Compound; System; Method; Remark; Result
Mo((CH3)3CN)2(N(CH3)2)2 adsorbed on Mo(111); -; r²SCAN+rVV10//rev-vdW-DF2; "the same calculation in rev-vdW-DF2 missed its lab check; some starts fell apart, so it may be short-lived"; "energy of adsorption (negative = exothermic) -5.59 eV; formation energy ΔEf with respect to solid molybdenum and gaseous CH4, NH3 and H2 6.41 eV"
HfI4-adsorbed hydroxylated m-HfO2 (-111) surface, 2.3 bridging and 2.3 terminal OH groups/nm²; molecular adsorbate, areal density 0.76 nm⁻²; ωB97M-V//r²SCAN+rVV10; "not checked against measurements; at best metastable, as a reacted form is lower in r2SCAN+rVV10; a bond of the surface opens"; adsorption energy, defined as E(adsorbate/surface) − E(surface) − E(free adsorbate) -3.24 eV